α-cristobalite SiO2 in P41212, tetragonal
functional: rigid-ion Morse (force field)
total energy with respect to the Cmce structure: -39.34 meV/atom